Simulation summary

alpha-aluminum(III) oxide (R-3c), N-for-O substitution, charge +2, spin 1/2, about C1 symmetry, nucleus: O with 1 N at 1.44 Å and 3 Al at 1.86 to 2.15 Å, 1.44 Å from the atom with the most spin by r2SCAN on HSE06 geometries -> ¹⁷O CQ -13.3 MHz, ∫(ρ↑ − ρ↓) dV over the atom's Voronoi cell 0.061 electrons
α-quartz SiO2 (P3221), Ge on Si's site next to P on Si's site, charge 0, spin 1/2, about C1 symmetry, nucleus: O with 1 P at 1.49 Å and 1 Ge at 2.12 Å, 2.12 Å from the atom with the most spin by r2SCAN on HSE06 geometries (remark: this charge is never the stable one) -> ¹⁷O CQ -4.95 MHz, ∫(ρ↑ − ρ↓) dV over the atom's Voronoi cell 0.151 electrons
monoclinic hafnium(IV) oxide, Co in an interstitial position, charge +3, spin 1, about Ci symmetry, nucleus: O with 3 Hf at 2.07 to 2.08 Å, 3.64 Å from the atom with the most spin, mean of 2 alike by r2SCAN on HSE06 geometries -> ¹⁷O CQ -0.64 MHz, ∫(ρ↑ − ρ↓) dV over the atom's Voronoi cell 0.007 electrons
bixbyite In2O3 (Ia-3), Mg on In's site next to a vacancy of In, charge -1, spin 1/2, on the In site with 6 O at a mean 2.18 Å and the In site with 6 O at a mean 2.19 Å, about C1 symmetry, nucleus: O with 1 O at 1.31 Å and 1 In at 2.47 Å, with the most spin by r2SCAN on HSE06 geometries (remark: the sign means little, as η is near 1) -> ¹⁷O CQ 14.5 MHz
B4 zinc monoxide, N-for-O substitution adjacent to a N-for-O substitution, charge +1, spin 1/2, about C1 symmetry, nucleus: O with 4 Zn at 1.92 to 1.98 Å, 3.82 Å from the atom with the most spin by r2SCAN on HSE06 geometries (remark: this charge is never the stable one; the sign means little, as η is near 1) -> ¹⁷O CQ 0.90 MHz
monoclinic ZrO2 (P21/c), interstitial H next to interstitial H, charge +1, spin 1/2, about C1 symmetry, nucleus: O with 4 Zr at 2.15 to 2.27 Å, 3.87 Å from the atom with the most spin by r2SCAN on HSE06 geometries (remark: this charge is never the stable one) -> ¹⁷O CQ -0.55 MHz, ∫(ρ↑ − ρ↓) dV over the atom's Voronoi cell 0.027 electrons
indium gallium zinc oxide (InGaZnO4) (P2/m), P-for-O substitution, Ga and Zn ordered in rows, charge 0, spin 1/2, on the O site with 2 Ga and 2 Zn at a mean 2.03 Å, about Cs symmetry, nucleus: O with 1 Ga at 1.84 Å and 2 Zn at 1.95 to 1.98 Å, 2.87 Å from the atom with the most spin, mean of 2 alike by r2SCAN on HSE06 geometries (remark: this charge is never the stable one) -> ¹⁷O CQ 4.66 MHz, ∫(ρ↑ − ρ↓) dV over the atom's Voronoi cell 0.079 electrons
anatase titanium(IV) oxide, Fe-for-Ti substitution, charge +2, spin 2, about Cs symmetry, nucleus: O with 1 Fe at 1.78 Å and 2 Ti at 2.03 to 2.06 Å, 1.78 Å from the atom with the most spin by r2SCAN on HSE06 geometries (remark: a lower, rearranged state exists) -> ¹⁷O CQ -5.95 MHz, ∫(ρ↑ − ρ↓) dV over the atom's Voronoi cell 0.100 electrons